First-principles data

Calculations on the point defect Bi_Sn (site 4 of 5) in monoclinic ordered Sn₀.₄₃₇₅Ge₀.₁₂₅Si₀.₄₃₇₅ in P2 (on 1 of 14 sublattice sites) with DFT-LDA yield a density of states within about 0.4 eV of the Fermi level of 0.176 states/eV per atom.
Calculations on the (001) surface of cubic barium copper arsenide (BaCuAs) in P2₁3 (d_slab = 13.2 Å) with r²SCAN yield an ionization energy of 2.83 eV.
Calculations on orthorhombic tin silicide (SnSi₅) in Cmc2₁ with rev-vdW-DF2 yield a density of states within about 0.4 eV of the Fermi level of 0.073 states/eV per atom.
With GGA-PBEsol, we obtain for monoclinic strontium molybdenum tungsten sulfide (SrMoWS₆) in C2 an energy of mixing from SrW2S6 and SrMo2S6 in the C2/m structure of -1.430 meV/atom.
Calculations on Hf4Fe in I4/m with GGA-PBEsol yield a formation energy of -0.09 eV per atom.
Calculations on triclinic ZrTiZn₄Al₁₀ intermetallic in P-1 with GGA-PBEsol yield a formation energy of -0.17 eV per atom.
Calculations on the point defect Vac_Sc⁰ in tetragonal scandium titanium platinum nitride (ScTi₂PtN) in I4/mcm (30-atom supercell) with r²SCAN yield a mean outward shift of the defect site's first shell of neighbours of 0.002 Å and a largest shift of a host atom of 0.112 Å.
With GGA-PBEsol, we obtain for orthorhombic strontium bismuth oxide (Sr₃Bi₂O) in Cmcm a formation energy of -1.50 eV per atom.
Calculations on Al4Zr2C5 in R-3m with AM05 yield a density of states within about 0.4 eV of the Fermi level of 0.175 states/eV per atom.
With GGA-PBEsol, we obtain for the (110) surface of Rh8Co in I4/mmm (11.3 Å film) (remark: not the ground state) a surface energy of 2.76 J/m².
With N12, we obtain for the point defect Mo_Mg in antifluorite magnesium germanide (on 1 of 32 sublattice sites) (remark: doubtful: it includes the strain energy of another functional's geometry) a substitution energy of 2.19 eV.
Calculations on the point defect Hg_Zn in monoclinic CaCu₈Zn₄ intermetallic in C2/m (on 1 of 8 sublattice sites) with HSE yield a density of states within about 0.4 eV of the Fermi level of 0.286 states/eV per atom.
Calculations on the (010) surface of monoclinic copper mercury indium telluride (CuHgInTe₃) in Cm (d_slab = 11.1 Å) with HISS yield an ionization energy of 5.48 eV.
With PBEsol+DMFT, we obtain for V3S4 in C2/m a largest lasting moment of a d shell in the paramagnet of 2.158 μB and a largest instantaneous moment of a d shell of 2.548 μB.
With GGA-PBEsol, we obtain for the (110) surface of tetragonal Ti₂CrZn intermetallic in P4/mmm (d_slab = 6.5 Å) a surface energy of 2.29 J/m².
With r²SCAN, we obtain for the point defect C_S in rock-salt scandium monosulfide (on 1 of 16 sublattice sites) a density of states within about 0.4 eV of the Fermi level of 0.518 states/eV per atom.
Calculations on the (110) surface of tetragonal cobalt zinc silicide (Co₂ZnSi) in P4/mmm (d_slab = 7.6 Å) with r²SCAN yield a work function of 4.83 eV.
With HSE12s, we obtain for the point defect Li_Al in Cr3Si-type triniobium aluminide (12.5% Li doping) a density of states within about 0.4 eV of the Fermi level of 1.014 states/eV per atom.
With r2SCAN0, we obtain for tetragonal Sr₂H₂BrI in P4mm a calculated widest gap near the Fermi level of 5.535 eV and a calculated gap between filled and empty levels of 5.535 eV.
Calculations on Te substituting for S in NaHS in R3m (1 in 12) with PET-OMat-S (machine-learned potential) yield a substitution energy of 1.15 eV.
With HSE, we obtain for the point defect Vac_Al⁰ (next to 4 Al, 4 Ta and 4 Ti) in orthorhombic Ti₂TaAl₃ intermetallic in Cmmm (supercell size: 36 atoms, reference: pure elements) (remark: doubtful: it includes the strain energy of another functional's geometry) a formation energy of 3.29 eV.
Calculations on the (110) surface of tetragonal CuAu₅Sn₄ intermetallic in I4 (d_slab = 5.9 Å) with HSE yield a calculated band gap of 0.00 eV.
Calculations on a (010)-oriented film of Sc₂Ni₂Zn intermetallic (thickness ≈ 8 Å, indices referred to the ordered cell, Ir substituted for the outermost Ni) with HISS yield a work function of 3.84 eV.
With GGA-PBEsol, we obtain for a (10-10)-oriented film of Mg₅Cu intermetallic (approximately 9 Å in thickness, {11-20}-oriented in the parent hexagonal frame, zinc in place of the outermost magnesium) (remark: doubtful) a density of states within about 0.2 eV of the Fermi level of 0.443 states/eV per atom.